Simulation summary

Within TASK, a near-interfacial O vacancy in the Al₂O₃/InP(001) heterostructure (In-terminated substrate) (0.1 Å into the amorphous Al2O3 from interface 1, the upper cation-terminated (001) face of InP against Al2O3, at a site bonded to 1 Al + 2 In) (remark: one site in one model; one charge is only metastable; includes a wider rearrangement of the stack; not converged with the cell's size; the same calculation in HSE06 missed its lab check) is found to have an E(+1/0) − EV, with EV of InP of -0.10 eV.
Within TASK, an interfacial In dangling bond backed by two P and one O, with F added, in HfO₂ on In-terminated InP(001) (site in InP, distance to interface 2 = 1.0 Å, lower (001) face terminated by cations, next to HfO₂) (remark: one site in one model; one charge is only metastable; a lower structure may be missing; the passivant also bonds to other atoms; its depth differs with its charge; the same calculation in HSE06 missed its lab check) is found to have an E(+1/0) − EV, with EV of InP of -1.05 eV.